DFT results

AuZnAl (space group F-43m) by DFT (r2SCAN) → atomic volume 18.1 Å³ per atom
cubic Rb₂S(110)/hexagonal ZnO(112̄0) stack, fit 2 by r2SCAN+rVV10 with HSE06 band edges → valence band offset (Rb₂S relative to ZnO) 1.62 eV, conduction band offset (Rb₂S relative to ZnO) 2.06 eV
Fm-3m Pt(100) on Pm-3m ScF3(100) by r2SCAN+rVV10 with HSE06 band edges (remark: this method failed a lab check: a barrier's change between two metals on one substrate) → ΦBn 2.59 eV, ΦBp 6.20 eV
fcc Ag(111) covered by B2 TiTc(111) by r2SCAN+rVV10 → separation work 2.81 J/m^2, shortest nearest-neighbor distance across the interface 2.69 Å, CPD -0.261 eV
mullite-type Bi₂Al₄O₉(010) covered by hexagonal Ru(0001) by r2SCAN+rVV10 (remark: this method failed a lab check: work of separation) → separation work 0.577 J/m^2
P4/mbm Hf3Ge2(110) on P2/c InNbO4(110) by r2SCAN+rVV10 → shortest nearest-neighbor distance across the interface 2.05 Å, dipole potential step across the interface 0.765 eV
cubic SrO(100) covered by rhombohedral KPrO₂(101̄4) by r2SCAN+rVV10 → separation work 1.43 J/m^2, shortest nearest-neighbor distance across the interface 2.47 Å, dipole potential step across the interface -0.0477 eV
antimonene on In2Se3-tet by r2SCAN+rVV10 with HSE06 band edges (remark: this method failed a lab check: barrier for holes) → valence band offset (In₂Se₃-tet relative to antimonene) -0.553 eV
F-43m GaP(110) on P43212 ZnP2(001) by r2SCAN+rVV10 → separation work 0.581 J/m^2, shortest nearest-neighbor distance across the interface 2.27 Å, dipole potential step across the interface 0.288 eV
amorphous HfO₂ covered by Al₃Os by r2SCAN with HSE06 band edges (remark: a learned potential made the glass; doubtful) → ΦBp 4.33 eV
cubic InP(110)/cubic TiCoSb(110) stack by r2SCAN+rVV10 with HSE06 band edges → valence band offset (InP relative to TiCoSb) -0.604 eV, conduction band offset (InP relative to TiCoSb) -0.622 eV
1L-GeSe contacted by Sb(011̄2) by r2SCAN+rVV10 with HSE06 band edges (remark: this method failed a lab check: a barrier's change between two contacts, against spectra) → ΦBn 1.02 eV, ΦBp 0.847 eV
rhombohedral KLaS₂(0001) covered by SiO₂(101) [P4₁2₁2] by r2SCAN+rVV10 → separation work 0.613 J/m^2, shortest nearest-neighbor distance across the interface 2.62 Å, dipole potential step across the interface 4.01 eV
P6/mmm YSi2(11-20) on Pnma SnSe(100) by r2SCAN+rVV10 (remark: this method failed a lab check: work of separation) → separation work 0.613 J/m^2
P63/mmc Ti(0001) on Fm-3m Rb2PbCl6(111) by r2SCAN+rVV10 with HSE06 band edges (remark: this method failed a lab check: a barrier's change between two metals on one substrate) → ΦBn -0.618 eV, ΦBp 2.90 eV
wurtzite-derived Mg₂PN₃(100) covered by tetragonal MgF₂(101) by r2SCAN+rVV10 → separation work 1.80 J/m^2, shortest nearest-neighbor distance across the interface 1.93 Å, dipole potential step across the interface 1.51 eV
CrBO3 (space group R-3c) by DFT (r2SCAN) → calculated density 4.26 g/cm^3, energy relative to the most stable decomposition products -35 meV atom⁻¹, E_coh 6.16 eV per atom
rhombohedral Ni₃S₂(101̄1) on top of hexagonal CuScO₂(112̄0) by r2SCAN+rVV10 with HSE06 band edges (remark: this method failed a lab check: a barrier's change between two metals on one substrate) → ΦBn 2.53 eV, ΦBp 1.12 eV
fcc Ag(100) on top of cubic RbH(100) by r2SCAN+rVV10 with HSE06 band edges (remark: this method failed a lab check: a barrier's change between two metals on one substrate) → ΦBn 0.649 eV, ΦBp 3.25 eV
1L-antimonene contacted by HfSiS by r2SCAN+rVV10 with HSE06 band edges (remark: this method failed a lab check: a barrier's change between two contacts, against spectra) → ΦBn 1.19 eV, ΦBp 0.279 eV
hexagonal MoSe₂(0001) covered by tetragonal Ba₂ZrO₄(001) by r2SCAN+rVV10 → separation work 0.422 J/m^2, shortest nearest-neighbor distance across the interface 3.44 Å, dipole potential step across the interface -0.661 eV
PbFCl-type CaHBr(001) covered by fcc Ag(100) by r2SCAN+rVV10 (remark: this method failed a lab check: work of separation) → separation work 0.350 J/m^2
hexagonal Hf₃Al₃C₅(0001) covered by fcc Al(111) by r2SCAN+rVV10 → separation work 2.33 J/m^2, shortest nearest-neighbor distance across the interface 2.69 Å, CPD 0.916 eV
ScAlCO (space group P63mc) by GW (G₀W₀@r2SCAN) → calculated energy band gap 2.58 eV
β-Ga₁.₂₅Al₀.₇₅O₃/β-AlGa₀.₅In₀.₅O₃ heterojunction on a (2̄01) β-Ga₂O₃ substrate by a dielectric-dependent hybrid+SOC (remark: this method failed a lab check: barrier for holes) → valence band offset (β-Ga1.25Al0.75O3 relative to β-AlGa0.5In0.5O3) -0.332 eV
xenotime TbPO₄(110) covered by fcc Ag(111) by r2SCAN+rVV10 → shortest nearest-neighbor distance across the interface 2.40 Å, dipole potential step across the interface 0.183 eV
orthorhombic SiSe₂(110) covered by cubic HfN(100) by r2SCAN+rVV10 (remark: this method failed a lab check: work of separation) → separation work 1.22 J/m^2
LaScO₃(100)–CuAu(101) interface by r2SCAN+rVV10 → equilibrium interface separation deq 2.05 Å
hexagonal CdSe(101̄0) covered by orthorhombic SiS₂(110) by r2SCAN+rVV10 → separation work 0.148 J/m^2, shortest nearest-neighbor distance across the interface 3.23 Å, dipole potential step across the interface -0.216 eV
β-Al0.75Ga1.25O3/β-Al1.5In0.25Ga0.25O3 on β-Al0.75Ga1.25O3(−201) by a dielectric-dependent hybrid+SOC (remark: this method failed a lab check: barrier for holes) → valence band offset (β-Al₀.₇₅Ga₁.₂₅O₃ relative to β-Al₁.₅In₀.₂₅Ga₀.₂₅O₃) 0.00934 eV
tetragonal MnIr(110) on top of cubic CsPbBr₃(100) by r2SCAN+rVV10 with HSE06 band edges (remark: this method failed a lab check: a barrier's change between two metals on one substrate) → ΦBp 0.639 eV
amorphous HfO₂ covered by CdHf by DFT (r2SCAN) (remark: a learned potential made the glass) → metal work function after separation from the dielectric 3.66 eV, unrelaxed work of separation 1.93 J/m^2